compound  symmetry  case  method  remark  result
rhombohedral perovskite LaAlO₃  -  vacancy on the aluminum sublattice, total magnetic moment 0 μB for q = -1 and 1 μB for q = -2  HSE06  one charge is never the lowest (negative U)  configuration coordinate displacement ΔQ for the -1/-2 transition 6.98 amu^½ Å; maximum atomic displacement between charge states -1 and -2 1.01 angstrom
oxygen interstitial near the interface between monoclinic ZrO₂(001) and amorphous SiO₂  -  2.4 Å into the monoclinic ZrO2 from interface 1, bonded to 1 O at charge +2, bonded to 1 Si + 1 Zr at charge -2  HSE06  one site in one model; a metastable level; includes a wider rearrangement of the stack; the defect moves or rebonds away from this site; not converged with the cell's size; its depth differs with its charge; this method missed its lab check; includes rebonding  configuration coordinate displacement ΔQ for the +2/+1 transition 25.1 amu^½ Å
cuprite (Cu₂O)  -  hydrogen interstitial, total magnetic moment 0 μB for q = +1 and 1 μB for q = 0, metastable configuration at q = 0  HISS  -  configuration coordinate displacement ΔQ for the +1/0 transition 12.25 amu^½ Å; maximum atomic displacement between charge states +1 and 0 0.97 angstrom
α-quartz SiO₂  -  germanium-zirconium pair (Ge_Si–Zr_Si), total magnetic moment 0 μB for q = 0 and 1 μB for q = -1  r²SCAN  the same atoms are lower as another defect; the pair isn't bound at some charges  configuration coordinate displacement ΔQ for the 0/-1 transition 8.88 amu^½ Å; maximum atomic displacement between charge states 0 and -1 0.79 angstrom
hexagonal La₂O₃  -  silicon-on-lanthanum substitution, total magnetic moment 0 μB for q = +1 and 1 μB for q = 0  HISS  one charge is never the lowest (negative U); depends on the cell's size  configuration coordinate displacement ΔQ for the +1/0 transition 3.17 amu^½ Å; maximum atomic displacement between charge states +1 and 0 0.17 angstrom
HfZrO₄  Pc  vacancy-hydrogen pair (V_O–Hᵢ), O position, neighbour shell 2 Hf + 1 Zr averaging 2.11 Å, spin moment 1 μB at q = +2, 0 μB at q = +1, metastable at q = +1  HISS  one charge is never the lowest (negative U); the pair isn't bound at some charges  configuration coordinate displacement ΔQ for the +2/+1 transition 2.96 amu^½ Å; maximum atomic displacement between charge states +2 and +1 0.13 angstrom
Zn on Si's site near the interface of amorphous SiO2 on amorphous InGaZnO4 (model 2)  -  1.6 Å into the amorphous SiO2 from interface 2, at a site bonded to 4 O  HSE06  one site in one model; includes a wider rearrangement of the stack; involves a charge at which the stack's own anions bond to each other; not converged with the cell's size; this method missed its lab check; includes rebonding  configuration coordinate displacement ΔQ for the +2/+1 transition 22.2 amu^½ Å
4H-SiC  P63mc  N on C's site next to a vacancy of Si, on the hexagonal site of C and the quasi-cubic site of Si, net spin 1 μB at charge 0 and 2 μB at charge -1  DD-r2SCAN  may be a broken-symmetry spin state  configuration coordinate displacement ΔQ for the 0/-1 transition 0.72 amu^½ Å; maximum atomic displacement between charge states 0 and -1 0.08 angstrom